Simulation summary

bare a-HfO2, reaction C4H9S* → C4H8 + S* + H* at a full inhibitor layer of butanethiol (bound by BuSH → C4H9S* + H*; 0.8 per nm²), supercell area of 1.19 nm² by transition-state theory on optB88-vdW//r2SCAN+rVV10 (remark: r2SCAN+rVV10 missed its lab check on layers' densities and losses; one patch of a glass that a learned potential made) -> Arrhenius activation energy of the forward reaction at 250 °C 2.18 eV, 250 °C rate constant in the forward direction, as log10(k/s⁻¹) -7.6, log10(k_rev/s⁻¹) at 250 °C -2.1, −kB d ln k_des/d(1/T) of the gaseous product at 250 °C 0.52 eV, decadic logarithm of the rate constant for release of the gaseous product from the surface in s⁻¹ at 250 °C 11.4